## SmZnSn in P63/mmc
r²SCAN results
optical dielectric constant (real part, 633 nm): 1.1
ε″(633 nm): 24